DFT results

O6 Si2 Zr1 (No. 15) | DFT (r2SCAN) | phonon thermal conductivity κph in the direction where it is highest, from the Boltzmann equation with r2SCAN at 600 K 5.98 W/m·K
grossite (calcium dialuminate) | DFT (r2SCAN) | phonon thermal conductivity κph in the direction where it is highest, from the Boltzmann equation with r2SCAN at 600 K 6.49 W/m·K
Be3 O4 Sr1 (No. 190) | DFT (r2SCAN) | phonon thermal conductivity κph in the direction where it is highest, from the Boltzmann equation with r2SCAN at 600 K 5.69 W/m·K
As1 Te1 Zr1 (No. 71), temperature: 600 | r2SCAN+rVV10 (remark: without scattering by electrons; metallic, and in good metals electrons carry most of the heat; the lattice part leaves out scattering by electrons, so may be too high) | phonon thermal conductivity κph in the direction where it is highest, from the Boltzmann equation with r2SCAN at 600 K 7.38 W/m·K | isotope-pure κph at T = 600 K, averaged over directions (BTE, r2SCAN) 5.16 W/m·K | a-axis lattice thermal conductivity at 600 K (r2SCAN, phonon BTE) 7.38 W/m·K | phonon thermal conductivity along b at 600 K from r²SCAN Boltzmann transport calculations 3.58 W/m·K | lattice contribution to the c-axis thermal conductivity at 600 K from Boltzmann transport theory at the r2SCAN level 4.27 W/m·K